Computed values

[HSE06] Zr₃Ni₄Bi₄ (I4̄2m): calculated band gap = 0.65 eV
[r2SCAN] SrMo₂O₅ (P3m1): volume = 12.5 Å³ per atom
[r2SCAN] WFe3P2 (Pmn21): shear modulus = 109 GPa, Young's modulus = 283 GPa
[r2SCAN] YInW₂N₆ (P2₁/c): volume = 14.5 Å³ per atom
[r²SCAN+U] Cu₃FeSc₂Rh₂O₉ (P6̄m2) (remark: the magnetic order is undecided): largest atomic moment = 3.73 μB, magnetisation = 0.00 T
[r2SCAN] NiAs-type RhBi (213̄0) (P6₃/mmc): work function = 4.49 eV
[r2SCAN] BeAlBON2 (R3m): density = 3.55 g/cm³, energy above competing phases = 267 meV/atom, cohesive energy = 6.06 eV/atom
[G0W0@HSE06 with spin-orbit coupling] zinc-blende GaBi: inversion energy by G0W0 (negative if inverted) = -1.86 eV, margin of the class by G0W0 = 1.86 eV, lasting inversion energy by G0W0 = -1.86 eV
[r2SCAN] Ba₃FeWN₅ (P1̄): largest atomic moment = 3.07 μB, magnetisation = 0.00 T, lead of parallel spins over the best other order = -402 meV per magnetic atom
[r²SCAN+D4] Sb₂Po₂S (0001) (R3̄m): surface energy = 0.15 J/m²
[r²SCAN+rVV10] Tm₂GeTe₄ (P4₁22) (remark: 4f levels left out): calculated least direct gap = 1.39 eV
[r2SCAN] Ca₄O₃ (Pmmm): magnetic moment = 0.00 μB per atom